Calculated properties

zinc-blende BP [F-43m]
functional: TM
formation energy: -0.40 eV per atom
observed: formation enthalpy -0.629 eV/atom (cubic, 295 K, from violet phosphorus)

Si3GeS4Se4 [P1, triclinic]
functional: HSE06+D3(BJ)
formation energy: -0.60 eV per atom

calcium cadmium arsenide (Ca4CdAs) [P4/mmm, tetragonal]
functional: LDA
formation energy: -0.55 eV per atom

InAlBSb3 [Cm]
functional: r²SCAN
formation energy: 0.07 eV per atom

rubidium cadmium phosphide (RbCdP) [P6_3/mmc, hexagonal]
functional: PBEsol
formation energy: -0.33 eV per atom

magnesium mercury selenide (MgHgSe2) [R3m, rhombohedral]
functional: GAM
formation energy: -0.43 eV per atom

Ba2Mg2As2O [I4/mmm, tetragonal]
functional: HSE06
formation energy: -1.54 eV per atom

zirconium tin platinum selenide (ZrSnPtSe6) [Cm, monoclinic]
functional: r2SCAN+D3(BJ)
formation energy: -0.79 eV per atom

SnPbGe3Si3 [Pm, monoclinic]
functional: PBEsol
formation energy: 0.19 eV per atom

Mn2Bi [P4/nmm]
functional: LDA
remark: not the ground state; doubtful: it includes the strain energy of another functional's geometry
formation energy: 0.80 eV per atom

CaLuRh2 intermetallic [P4/mmm, tetragonal]
functional: HSE06
remark: doubtful: it includes the strain energy of another functional's geometry
formation energy: -0.81 eV per atom

Ag2TlGaSSe3 [P1, triclinic]
functional: rev-vdW-DF2
remark: doubtful: it includes the strain energy of another functional's geometry
formation energy: -0.29 eV per atom